Calculated properties

Formula	Symmetry	Functional	Electron effective mass for density of states calculations [m0]	Effective DOS N_c (T = 300 K) [per cm³]	CB1–CB2 separation within the CBM spin channel [eV]	Hole effective mass [m0]	Hole density-of-states effective mass [m0]	N_V (300 K) [per cm³]
Sn3MnBr6Cl2	C2/m	r2SCAN+U+rVV10	0.53	9.6e+18	0.09	0.91	1.5	4.6e+19
RhCs4O5	I4	DFT-r2SCAN	16	1.6e+21	0.08	21	20	2.2e+21